Calculated properties

sinoite (disilicon dinitride oxide), vacancy–aluminum defect pair (Vac_N–Al_Si), charge +1, spin 1/2, about C1 symmetry, nucleus: N with 3 Si at 1.69 to 1.75 Å, 3.23 Å from the atom with the most spin by DD-PBE0 on HSE06 geometries (remark: this charge is never the stable one; not fully relaxed) => ¹⁴N isotropic hyperfine coupling constant 11.5 MHz, nitrogen-14 anisotropic hyperfine parameter (A∥ − a)/2 4.71 MHz, ¹⁴N quadrupole coupling constant e²qQ/h -1.83 MHz, Voronoi spin population of the atom 0.085 electrons
wurtzite aluminum nitride, carbon substitutional on nitrogen, charge 0, spin 1/2, about Cs symmetry, nucleus: N with 4 Al at 1.89 to 1.92 Å, 3.01 Å from the atom with the most spin, mean of 2 alike by PBEsol on HSE06 geometries => ¹⁴N isotropic hyperfine coupling constant 3.96 MHz, nitrogen-14 anisotropic hyperfine parameter (A∥ − a)/2 3.06 MHz, ¹⁴N quadrupole coupling constant e²qQ/h 0.31 MHz, Voronoi spin population of the atom 0.058 electrons
beta-silicon nitride (No. 176), arsenic substitutional on silicon, charge 0, spin 1/2, about Cs symmetry, nucleus: N with 2 Si at 1.75 Å and 1 As at 1.85 Å, 1.85 Å from the atom with the most spin by PBEsol on HSE06 geometries (remark: this charge is never the stable one) => ¹⁴N isotropic hyperfine coupling constant 11.3 MHz, nitrogen-14 anisotropic hyperfine parameter (A∥ − a)/2 1.80 MHz, ¹⁴N quadrupole coupling constant e²qQ/h -3.10 MHz, Voronoi spin population of the atom 0.036 electrons
wurtzite gallium nitride (No. 186), vacancy–vacancy defect pair (Vac_N–Vac_Ga), charge +1, spin 1/2, about C1 symmetry, nucleus: N with 4 Ga at 1.95 Å, 2.98 Å from the atom with the most spin by DD-PBE0 on HSE06 geometries => ¹⁴N isotropic hyperfine coupling constant 3.90 MHz, nitrogen-14 anisotropic hyperfine parameter (A∥ − a)/2 2.26 MHz, ¹⁴N quadrupole coupling constant e²qQ/h -0.13 MHz, Voronoi spin population of the atom 0.039 electrons
wurtzite zinc oxide, nitrogen–nitrogen defect pair (N_O–N_O), charge +1, spin 1/2, about C1 symmetry, nucleus: N with 1 N at 1.18 Å and 2 Zn at 2.10 to 2.16 Å, part of the defect and with the most spin by r²SCAN on HSE06 geometries (remark: this charge is never the stable one; in a test radical the isotropic part was over 25% off the all-electron value) => ¹⁴N isotropic hyperfine coupling constant 20.5 MHz, nitrogen-14 anisotropic hyperfine parameter (A∥ − a)/2 24.7 MHz
c-boron nitride, nitrogen self-interstitial, charge 0, spin 1/2, about D2 symmetry, nucleus: N with 4 B at 1.53 to 1.58 Å, 2.24 Å from the atom with the most spin, mean of 4 alike by HSE06 => ¹⁴N isotropic hyperfine coupling constant 11.2 MHz, nitrogen-14 anisotropic hyperfine parameter (A∥ − a)/2 2.21 MHz, ¹⁴N quadrupole coupling constant e²qQ/h -0.63 MHz, electric field gradient asymmetry parameter 0.61, Voronoi spin population of the atom 0.035 electrons, integrated s spin density inside the atomic PAW sphere 0.004 electrons